Calculated properties

[DFT-PBEsol] Mg2LaSmCu4 (P-6m2), +0.5% uniaxial strain along [0001]: mean transverse strain = -0.190 %
[DFT-r2SCAN] Nb2Mo2CN3 (P3m1), uniaxial strain ε = -2.4% along [0001]: mean transverse strain = 0.701 %
[DFT-r2SCAN] infinite-layer SrCuO2 (P4/mmm), -0.75% uniaxial strain along [001]: mean transverse strain = 0.093 %
[DFT-HSE06] BaZrN2 (P4/nmm), uniaxial strain ε = +1.5% along [001]: mean transverse strain = -0.389 %
[DFT-r2SCAN] Ti3Pt2NiSi3 (P3m1), uniaxial strain ε = -2% along [11-20]: mean transverse strain = 0.610 %
[DFT-r2SCAN] ScNiGa (P-62m), +1.5% uniaxial strain along [1-100]: mean transverse strain = -0.528 %
[r2SCAN+rVV10] SrGe2P2 (R-3m), +1.5% uniaxial strain along [0001]: mean transverse strain = -0.260 %
[DFT-PBEsol] ZrMnGe (I4/mmm), uniaxial strain ε = +2.25% along [001]: mean transverse strain = -0.575 %
[DFT-PBEsol] Rh5Co (P4/mmm), -2% uniaxial strain along [001]: mean transverse strain = 0.682 %
[DFT-r2SCAN] Y3Pd2Al7 (R-3m), -1% uniaxial strain along [0001]: mean transverse strain = 0.260 %
[DFT-r2SCAN] Nb2Co3Al3 (P4mm), +1.5% uniaxial strain along [110]: mean transverse strain = -0.366 %
[DFT-HSE06] GaBN2 (P-4m2), uniaxial strain ε = -1% along [110]: mean transverse strain = 0.244 %